First-principles data

| Formula | System | Theory | Remark | ¹¹⁵In NMR quadrupolar coupling parameter C_Q [MHz] | Asymmetry parameter of the nuclear quadrupole interaction |
|---|---|---|---|---|---|
| amorphous InGaZnO4 of low density (4.75 g/cm³) | In atom (bonded to 5 O at 2.05 to 2.29 Å), defect-free, quenched sample 6 | DFT (r2SCAN) | such values missed their lab check, which had only other elements; a learned potential made the glass | 254 | 0.35 |